First-principles data

Crystal & Case & Theory & Remark & Result \\
\hline
(001)-oriented polar orthorhombic HfO$_2$ (space group Pca2_1) between short-circuited titanium-terminated TiN(111) electrodes & 8 cation planes thick, rock-salt TiN strained to fit the film, abrupt single-domain model, polarization counted from cubic fluorite, with 1/2 F added for each outermost cation at its top interface, polarized away from the top interface & r2SCAN+rVV10 & not checked against measurements & E$_⊥$ in the film (normal to the film plane, negative if opposing P) -0.3 MV/cm \\
a-Ga-Zn-O (cation ratio Ga:Zn = 2:1) & O atom (neighbours Zn at 1.87 Å (which has 4 O), Ga at 1.88 Å (5 O), Zn at 1.95 Å (4 O)), sample 8, generated by quenching, no defect introduced, smeared by 1 eV, energy axis anchored to the peak position measured for ZnO & LAK with a full core hole on r2SCAN geometries & such values missed their lab check; a learned potential made the glass & rising-edge energy at 0.25 Mb in the O K-edge absorption spectrum 531.87 eV; O K-edge XAS centroid (528–548 eV) 538.83 eV; position of the 1st of 3 absorption peaks at the O K edge 534.9 eV; O K-edge XAS peak position (peak 2 of 3) 542.3 eV; energy position of peak 3 of 3 in the O K-edge absorption spectrum 547.1 eV \\